DFT results

formula, system, method, remark, "TS energy shift, covered minus clean surface, gas-referenced [eV]"
surface reaction CH3CH(CH3)OH_ads → CH3C(CH3)OH_ads + H_ads on Ru(0001) with 2.9 × 10¹⁴ cm⁻² of preadsorbed CH2CHCH2, cell cross-section 1.02 nm^2, r²SCAN+rVV10//rev-vdW-DF2, the same calculation in rev-vdW-DF2 missed its lab check on clean surfaces' barriers; it binds differently on the clean surface, 0.43